{"formula": "Ca2SeS", "sg": "P4/mmm", "xc": "rSCAN", "remark": "doubtful: it includes the strain energy of another functional's geometry", "excess enthalpy over a mechanical mixture of Fm3̄m CaS and Fm3̄m CaSe [meV atom⁻¹]": 16.61}